Formula & System & Theory & Remark & Result \\
\hline
amorphous InGaZnO4 of low density (4.75 g/cm³) & O atom (bonded to 3 In; 3.70 Å from the defect) at interstitial H (charge -1; as H on metal; nearest metals Ga at 1.6 Å, In at 2.6 Å, Zn at 2.7 Å, In at 3.4 Å and Ga at 3.6 Å) & r²SCAN & such values missed their lab check; a learned potential made the glass; usually not the lowest form at this charge & ¹⁷O QCC (C_Q) 5.09 MHz; ηQ 0.42 \\
amorphous multicomponent oxide with In, Ga and Zn cations in a mole ratio of 3:1:1 & O atom (of a hydroxyl; neighbours Zn at 1.97 Å (which has 4 O), In at 2.20 Å (6 O); H at 0.988 Å; 0.99 Å from the defect) at interstitial H (charge +1; as a hydroxyl; nearest metals Zn at 2.4 Å, In at 2.6 Å, Ga at 2.7 Å, In at 3.1 Å and In at 3.1 Å) & r²SCAN & such values missed their lab check; a learned potential made the glass & ¹⁷O QCC (C_Q) -4.83 MHz; ηQ 0.61 \\
amorphous Ga2O3 (a-Ga2O3) & O atom (bonded to 3 Ga; 3.21 Å from the defect) at interstitial H (charge +1; as a hydroxyl; nearest metals Ga at 2.3 Å, Ga at 2.4 Å, Ga at 2.5 Å, Ga at 2.7 Å and Ga at 3.1 Å) & r²SCAN & such values missed their lab check; a learned potential made the glass & ¹⁷O QCC (C_Q) 5.73 MHz; ηQ 0.23 \\
amorphous multicomponent oxide with In, Ga and Zn cations in a mole ratio of 10:1:1 & O atom (bonded to 4 In; 3.84 Å from the defect) at an O vacancy (charge +2; the missing O was bonded to 2 In and 1 Zn; nearest metals In at 2.1 Å, Zn at 2.2 Å, In at 2.6 Å, In at 3.3 Å and In at 3.4 Å) & LAK on r2SCAN geometries & such values missed their lab check; a learned potential made the glass & ¹⁷O QCC (C_Q) 2.07 MHz \\